First-principles data

Formula, Case, Theory, Remark, Energy barrier for the surface reaction from the adsorbed initial state [eV]
the reaction Ru(cod)(CO)3* → Ru(cod)(CO)2* + CO* on Ru(0001), "cod: 1,5-cyclooctadiene", RPBE//rev-vdW-DF2, a ligand is bound by another atom than usual; the saddle is mainly another motion than the bond's breaking; the top lies below the separated reactants or products, -0.11
the reaction CH3CH2C(O)CHCHCHCH* → CH3CH2C(O)CHCHCCH* + H* on Mo(110), -, r²SCAN+rVV10//rev-vdW-DF2, the same calculation in rev-vdW-DF2 missed its lab check, 0.38